DFT results

wurtzite AlN (P63mc), Sb on N's site, charge +3, spin 3/2, about C3v symmetry, nucleus: Al with 3 N at 1.82 to 1.83 Å and 1 Sb at 2.55 Å, 2.55 Å from the atom with the most spin, mean of 3 alike / DD-PBE0 on HSE06 geometries (remark: the ground state is unsure; the isotropic part lacks core polarization) / isotropic ²⁷Al HFCC -5.80 MHz / axial part b of the aluminum-27 hyperfine interaction (A∥ = A_iso + 2b) 4.18 MHz
α-alumina, defect pair of an oxygen interstitial and a hafnium atom occupying an aluminum lattice site, charge 0, spin 1/2, about C1 symmetry, nucleus: Al with 7 O at 1.88 to 2.12 Å, 1.98 Å from the atom with the most spin / r²SCAN on HSE06 geometries (remark: this charge is never the stable one; the isotropic part lacks core polarization) / isotropic ²⁷Al HFCC -22.2 MHz / axial part b of the aluminum-27 hyperfine interaction (A∥ = A_iso + 2b) -0.84 MHz